First-principles data

- α-cristobalite SiO2(101) with 4.9 single silanols per nm², band of the O-H stretch of OH bonded to Si (one mode per cell) at the reacting site before the step O-SiMe3* + Si2Cl6 → O-Si(SiCl3)Cl2* + SiMe3Cl (earlier: SiMe3(NMe2) binds at O-H and loses NMe2 as HNMe2; SiCl3 = trichlorosilyl), 1.6 nm² cell: PBEsol (remark: not checked against measurements; rough, from few k-points) total in-plane IR intensity per cell (both components added) 250 km/mol
- Si(001)-(2×1) with its outermost layer of Ge, otherwise H-terminated, band of the scissor of SiH2 bonded to two Ge (one mode per cell) at the reacting site before the step SiH2* → Si* + H2(g) (bridging the two atoms of one dimer (Ge and Ge)), slab model with a cell area of 2.4 nm²: PBEsol (remark: not checked against measurements) infrared band strength per cell for out-of-plane polarisation 54 km/mol